DFT results

monoclinic Pt4Ni2GeSi5 in Pm by DFT-LDA (remark: doubtful: it includes the strain energy of another functional's geometry) => energy of mixing from Ni6GeSi5 and Pt6GeSi5 in the Pm structure 33.36 meV/atom
monoclinic Pt2Ni4GeSi5 in Pm by r2SCAN meta-GGA (remark: doubtful: it includes the strain energy of another functional's geometry) => energy of mixing from Ni6GeSi5 and Pt6GeSi5 in the Pm structure 25.90 meV/atom